orthorhombic CoVB₃ [Cmcm]; DFT-r2SCAN; permittivity at 633 nm (ε1): 1.8; permittivity at 633 nm (ε2): 25
Nd3Cu4Sn4 [Immm]; DFT-r2SCAN; colour CIELAB (L*): 75; colour CIELAB (a*): -1; colour CIELAB (b*): -1; colour CIELAB (C*): 1
rhombohedral FrBe₂BO₃F₂ [R32]; DFT-r2SCAN; field gradient Vzz (B): 2.60 ×10²¹ V/m²; field gradient's asymmetry (B): 0.00; quadrupole coupling size (B): 2.55 MHz; highest NQR line (B): 1.27 MHz; field gradient Vzz (O): 6.10 ×10²¹ V/m²; field gradient's asymmetry (O): 0.57
RbKHgSe [F-43m]; r2SCAN+rVV10; electron density of states mass: 2.2 m_e; effective density of conduction states at 300 K: 7.9e+19 per cm³; distance to the next conduction band: 0.52 eV; hole mass: 0.87 m_e; hole density of states mass: 2.8 m_e; effective density of valence states at 300 K: 1.2e+20 per cm³
tetragonal BaSe₃ [P4̄2₁m]; r2SCAN+rVV10; mean Bader basin volume (Ba): 26.2 Å³; mean Bader basin volume (Se): 28.8 Å³
tetragonal AgTiZr₂O [P4/mmm]; DFT-r2SCAN; states at the Fermi level: 0.60 per eV per atom
tetragonal In₄Au₃RhBa₂ [P4̄m2]; DFT-r2SCAN; reflectance (450 nm): 54 %; reflectance (550 nm): 62 %; reflectance (633 nm): 65 %; reflectance (650 nm): 65 %
monoclinic BiSc₄AsTe₂ [P2/m]; DFT-r2SCAN; elastic constant (C11): 121 GPa; elastic constant (C12): 36.4 GPa; elastic constant (C13): 48.0 GPa; elastic constant (C22): 126 GPa; elastic constant (C23): 49.7 GPa; elastic constant (C33): 116 GPa